DFT results

AuAg2 (space group Immm), (100) surface, 10.0 Å film by DFT-PBEsol (remark: doubtful) -> density of states within about 0.2 eV of the Fermi level 0.272 states/eV per atom
CaMg5La4 (space group P4/mmm), (110)-oriented surface, 11.1 Å thick layer by DFT-r2SCAN (remark: doubtful) -> density of states within about 0.2 eV of the Fermi level 0.931 states/eV per atom
WCo2Pt (space group I-4m2), (100)-oriented surface, 5.5 Å thick layer by DFT-PBEsol -> density of states within about 0.2 eV of the Fermi level 1.440 states/eV per atom, spin polarisation near the Fermi level -35.04 %, largest spin moment on one atom 1.372 μB
Ti2NbGe6 (space group C222), (001)-oriented surface, 6.7 Å thick layer by HSEsol -> density of states within about 0.2 eV of the Fermi level 0.650 states/eV per atom